trigonal ScLuLa₂O₆ (space group P3m1) was studied in DFT-HSE06, where its computed lowest direct band-gap energy E_dir equals 5.340 eV.
Within PBEsol+DMFT, the (112̄0) face of rhombohedral Ni₂FeMn (space group R3m) (3.7 Å film) is found to have a largest persistent d-electron local moment in the paramagnet of 3.925 μ_B and a largest instantaneous d-electron local moment of 4.010 μ_B.
triclinic SrSbVO₅ (space group P1̄) was studied in DFT-HSE06, where its theoretical density equals 4.350 g/cm3, its mean NN distance equals 1.875 angstrom, its unit cell dimension a equals 5.882 angstrom, its b equals 7.091 angstrom, its c-axis length equals 7.313 angstrom and its mean Sb–neighbor distance (5 nearest neighbors) equals 2.226 angstrom.
Within DFT-HSE06, a (110) film of BaInTaO5 (about 11 Å thick (on the ordered crystal's own axes), with Ca for the outermost Ba) is found to have a computed electronic band gap of 4.21 eV.